First-principles data

According to LDA, InGaSbAs (space group P3m1) has a lattice constant a of 4.252 Å and a lattice constant c of 7.091 Å.

According to PBEsol, a substitutional Zn impurity at the Si site (Zn_{Si}) (10-fold site) in orthorhombic Nb₅Si₃ (pentaniobium trisilicide) (space group Fmmm, #69) (1 out of 12) has a lattice constant a of 9.273 Å, a lattice constant b of 9.273 Å, a lattice constant c of 11.79 Å, a mean distance from the doped site to its 10 nearest neighbours of 2.786 Å and a change in volume per atom of 0.320 %.

At the PBE level, Sn2S3Se (space group Ima2) shows a lattice constant a of 7.617 Å, a lattice constant b of 10.65 Å and a lattice constant c of 7.487 Å.

At the PBEsol level, hexagonal TaNb₃N₄ (space group P-6m2, #187) shows a lattice constant a of 2.954 Å and a lattice constant c of 11.03 Å.

According to PBEsol, Sn substituting for In (site 2 of 2) in ZnIn2Se4 (space group I-4) (under -1% of biaxial strain in the (001) plane, 1 in 10) has a lattice constant a of 5.619 Å, a lattice constant c of 11.68 Å, a mean distance from the doped site to its 4 nearest neighbours of 2.691 Å and a change in volume per atom of 0.523 %.

At the r²SCAN level, tetragonal WGe₂ (tungsten digermanide) (space group I4/mmm, #139) shows a lattice constant a of 3.323 Å, a lattice constant c of 8.184 Å, a density of 12.09 g/cm³, a mean distance to the nearest neighbour of 2.672 Å and a shortest distance between two atoms of 2.658 Å. In the lab, WGe2 (I4/mmm) shows a = 3.32, c = 8.192 Å (MoSi2 type, Ge-rich limit of homogeneity range, quenched from 77 kbar synthesis, X-ray powder diffraction) and a density of 12.1 g/cm³ (MoSi2 type, X-ray density, Ge-rich limit of homogeneity range, X-ray powder diffraction).

According to PBE, a substitutional B impurity at the C site (B_{C}) in monoclinic GeSi₄C (space group Cm, #8) (1 out of 6) has a lattice constant a of 12.19 Å, a lattice constant b of 3.562 Å, a lattice constant c of 5.240 Å, a mean distance from the doped site to its 4 nearest neighbours of 2.059 Å and a change in volume per atom of 0.691 %.

According to PBEsol, a substitutional As impurity at the Te site (As_{Te}) (site 2 of 3) in monoclinic Sn₃GeTe₄ (space group Cm, #8) (+1.2% biaxial strain in the (10-10) plane (cubic {211}), 12.5% As substitution) has a lattice constant a of 8.646 Å, a lattice constant b of 8.865 Å, a lattice constant c of 6.194 Å, a mean distance from the doped site to its 6 nearest neighbours of 2.970 Å and a change in volume per atom of -2.579 %.

At the PBEsol level, Mg substituting for In (site 1 of 5) in In5As4Sb (space group R3m) (6.67% Mg) shows a lattice constant a of 4.363 Å, a lattice constant c of 53.33 Å, a mean distance from the doped site to its 4 nearest neighbours of 2.611 Å and a change in volume per atom of -0.583 %.

According to PBEsol, a substitutional N impurity at the O site (N_{O}) (site 4 of 4) in monoclinic GeC₃O₈ (space group C2, #5) (N doping level: 12.5%) has a lattice constant a of 5.866 Å, a lattice constant b of 5.829 Å, a lattice constant c of 6.214 Å, a mean distance from the doped site to its nearest neighbour of 1.457 Å and a change in volume per atom of -0.218 %.

At the r²SCAN level, a substitutional Al impurity at the Sn site (Al_{Sn}) (next to 4 Sn) in orthorhombic Sn₂Si (space group Imma, #74) (1 out of 20) shows a lattice constant a of 4.246 Å, a lattice constant b of 4.373 Å, a lattice constant c of 18.87 Å, a mean distance from the doped site to its 4 nearest neighbours of 2.638 Å and a change in volume per atom of -1.416 %.

According to PBEsol, a substitutional N impurity at the C site (N_{C}) (site 3 of 6) in trigonal SnSi₅C₆ (space group P3m1, #156) (N doping level: 5.56%) has a lattice constant a of 3.156 Å, a lattice constant c of 15.53 Å, a mean distance from the doped site to its 4 nearest neighbours of 1.930 Å and a change in volume per atom of -0.582 %.

At the rVV10 level, Hf substituting for Mo in WMoSTe3 (space group P3m1) (1 in 4) shows a lattice constant a of 3.551 Å, a lattice constant c of 13.67 Å, a mean distance from the doped site to its 6 nearest neighbours of 2.712 Å and a change in volume per atom of 2.353 %.

According to PBE, Hf2PtCu (space group P4/mmm) has a lattice constant a of 3.309 Å, a lattice constant c of 6.494 Å, a density of 14.38 g/cm³, a mean distance to the nearest neighbour of 2.838 Å and a shortest distance between two atoms of 2.828 Å.

According to PBE, GaAl4P4As (space group Cm) has a lattice constant a of 13.02 Å, a lattice constant b of 3.928 Å and a lattice constant c of 9.613 Å.

At the PBE level, orthorhombic Ti₂PtNiSi₂ (space group Pmc2₁, #26) shows a lattice constant a of 3.730 Å, a lattice constant b of 7.229 Å and a lattice constant c of 6.277 Å.